Formula & Symmetry & Case & Functional & Remark & Result \\
\hline
C (carbon) & Fd-3m, #227 & vacancy (Va_C), most stable configuration of each charge state & DD-r2SCAN & the spin is unsure & (+/0) CTL above the VBM 0.67 eV; rate of change with pressure of ET − EV for the (+1/0) level 1 meV/GPa; pressure dependence of the (+1/0) level depth below EC, d(EC − ET)/dP 4 meV/GPa \\
cubic yttrium oxide & - & substitutional W impurity at the Y site (W_Y), Wyckoff 8a site, 6-fold coordinated by O, mean neighbour distance 2.28 Å & HSE & spin-orbit coupling matters here, and is left out; less sure for a partly filled d or f shell; the host's gap may be too narrow & (3+/2+) CTL above the VBM 2.73 eV; (3+/2+) CTL below the CBM 2.92 eV; (2+/+) CTL above the VBM 3.54 eV; (2+/+) CTL below the CBM 2.12 eV; (+/0) CTL above the VBM 4.08 eV; (+/0) CTL below the CBM 1.57 eV \\
B_Se defect in a free-standing InSe monolayer & - & - & dielectric-dependent range-separated hybrid r2SCAN & such values missed their lab check & (+/0) CTL above the VBM 1.12 eV; (+/0) CTL below the CBM 2.06 eV; ε(+1/0) vs. vacuum -5.83 eV; (0/-) CTL above the VBM 1.76 eV; (0/-) CTL below the CBM 1.42 eV; ε(0/-1) vs. vacuum -5.18 eV \\
m-hafnium oxide & - & Hf self-interstitial (Hf_i), most stable configuration of each charge state & HSE & not checked against measurements & (3+/2+) CTL above the VBM 3.96 eV; rate of change with pressure of ET − EV for the (+3/+2) level -21 meV/GPa; pressure dependence of the (+3/+2) level depth below EC, d(EC − ET)/dP 21 meV/GPa \\
cubic strontium titanate & - & substitutional Ni impurity at the Sr site (Ni_Sr) & HSE & less sure for a partly filled d or f shell; a charge may not be stable; the host's gap is unsure; this method missed its lab check & (2+/+) CTL above the VBM 0.30 eV; (2+/+) CTL below the CBM 3.03 eV \\
diamond cubic silicon & Fd-3m, #227 & Li in an interstitial position complexed with a vacancy (Li_i–Va_Si), total spin moment of 2 μB in the -1 charge state and 1 μB in the -2 charge state & DD-r2SCAN & the spin is unsure & (-/2-) CTL above the VBM 1.00 eV; (-/2-) CTL below the CBM 0.15 eV \\
beta-silicon nitride & - & substitutional S impurity at the N site (S_N), N sublattice position coordinated by 3 Si atoms, mean separation 1.73 Å, total spin magnetization 1 μB (charge state 0), 0 μB (charge state -1) & HSE & one charge is never the lowest (negative U) & (0/-) CTL above the VBM 3.65 eV; (0/-) CTL below the CBM 2.11 eV \\
sulfur vacancy in free-standing single-layer 1T-HfS2 & - & - & rev-vdW-DF2 & a shallow level, mostly set by the cell's size; depends on the cell's size; such values missed their lab check & (2+/+) CTL above the VBM 0.64 eV; (2+/+) CTL below the CBM 0.59 eV; ε(+2/+1) vs. vacuum -5.88 eV; (+/0) CTL above the VBM 0.99 eV; (+/0) CTL below the CBM 0.23 eV; ε(+1/0) vs. vacuum -5.53 eV \\
adsorbed O adatom on a free-standing single puckered layer of GeS & - & - & dielectric-dependent range-separated hybrid r2SCAN & the same atoms are lower as another defect; one charge is never the lowest in HSE06 (negative U); such values missed their lab check & (0/-) CTL above the VBM 2.83 eV; (0/-) CTL below the CBM 0.63 eV; ε(0/-1) vs. vacuum -3.31 eV \\
Ta3N5 & Cmcm & interstitial Li & DD-RSH-CAM + a hydrogenic model with r2SCAN's band mass & a lower state may be missing; this method missed its lab check & (+/0) CTL above the VBM 2.30 eV; (+/0) CTL below the CBM 0.00 eV \\
GeAsSe & Pnna, #52 & substitutional Cl impurity at the Se site (Cl_Se) & r2SCAN+rVV10 with HSE06 band edges & a charge may not be stable; this method missed its lab check & (+/0) CTL above the VBM 1.44 eV; (+/0) CTL below the CBM 0.83 eV; (0/-) CTL above the VBM 1.52 eV; (0/-) CTL below the CBM 0.75 eV \\
monoclinic gallium oxide & - & substitutional Hg impurity at the Ga site (Hg_Ga), most stable configuration of each charge state & DD-r2SCAN & not checked against measurements & (+/0) CTL above the VBM 1.77 eV; rate of change with pressure of ET − EV for the (+1/0) level 11 meV/GPa; pressure dependence of the (+1/0) level depth below EC, d(EC − ET)/dP 34 meV/GPa \\